We ran r2SCAN+D3(BJ) on C<sub>12</sub>H<sub>16</sub>CdN<sub>2</sub>S<sub>8</sub> in C2/m, #12 and found that its shortest N–neighbor distance in the first coordination shell is 1.333 Å and its longest N bond length in the first coordination shell is 1.341 Å.

We ran PBEsol on K<sub>2</sub>TaBr<sub>6</sub> in Fm-3m, #225 (-0.75% isotropic strain within the (001) plane) and found that its electronic DOS in a window of about ±0.2 eV centered on the Fermi energy is 0.862 states/eV per atom, its strain energy per atom is 0.257 meV per atom and its mean biaxial stress (tension positive) is -0.174 GPa.

We ran rev-vdW-DF2 on Zr3Ti2S7Se3 in P3m1 and found that its electronic DOS in a window of about ±0.4 eV centered on the Fermi energy is 0.269 states/eV per atom.

When Al<sub>3</sub>SbAs<sub>2</sub> in P-3m1, #164 is calculated with LAK, the enthalpy of formation is 0.01 eV/atom.

We ran SevenNet-l3i5 (machine-learned potential) on VMo2Si2C5 in P3m1 and found that its lowest ω<sub>opt</sub>(Γ) (< 0 if imaginary) is -46.65 1/cm.

We ran PBEsol on Ni<sub>7</sub>Ag in Fm-3m, #225 and found that its net magnetization is 0.49 μ_B/atom.

When SrLaVO4 in Cmmm is calculated with PBEsol, the V/N is 13.1 Å3/atom.

We ran LDA on Po<sub>3</sub>Bi<sub>2</sub> in R-3m, #166 and found that its calculated band gap E<sub>g</sub> is 0.00 eV.

We ran vdW-DF3-opt2 on K<sub>2</sub>LiGaF<sub>6</sub> in Fm-3m, #225 (under 5 GPa pressure) and found that its calculated band gap E<sub>g</sub> is 6.67 eV.

When AgScSiSe4 in I-4 is calculated with r2SCAN, the calculated direct band gap is 1.984 eV.

We ran rev-vdW-DF2 on ordered Hf<sub>0.25</sub>Ti<sub>0.75</sub>Si<sub>0.5</sub>Ge<sub>0.5</sub> in Pm, #6 and found that its electronic DOS in a window of about ±0.2 eV centered on the Fermi energy is 0.319 states/eV per atom.

When Y<sub>3</sub>NbO<sub>7</sub> in Cmcm, #63 (+2.4% isotropic strain within the (001) plane) is calculated with HSE06 (remark: doubtful), the CBM effective mass is 1.27 mₑ.

We ran r2SCAN on Cs<sub>2</sub>SnCl<sub>4</sub>I<sub>2</sub> in I4/mmm, #139 and found that its enthalpy of formation is -1.58 eV/atom.

We ran MS0 on V<sub>3</sub>Se<sub>2</sub>Te<sub>4</sub> in P3m1, #156 and found that its electronic DOS in a window of about ±0.2 eV centered on the Fermi energy is 0.261 states/eV per atom, its spin polarisation of the electronic states near the Fermi level is 43.57 % and its largest local magnetic moment (spin contribution) is 1.306 μ_B.

When IrNi<sub>6</sub>Cu in P4/mmm, #123 is calculated with PBEsol, the net magnetization is 0.35 μ_B/atom.

We ran r2SCAN on LiLuNiPb in F-43m, #216 (+0.5% isotropic strain within the (001) plane) (remark: doubtful) and found that its CBM effective mass is 0.63 mₑ.